DFT results

- cubic ordered Mg0.25Zn0.75Se [No. 215], hydrogen atom occupying a selenium lattice site (H_Se), alloy with ordered site occupancies: hybrid DFT (HSE06) distance between H and its nearest neighbor Zn in the +1 charge state 1.72 Å, off-centre displacement of the H atom at charge +1 0.84 Å, distance between H and its nearest neighbor Zn in the -1 charge state 1.63 Å, off-centre displacement of the H atom at charge -1 1.30 Å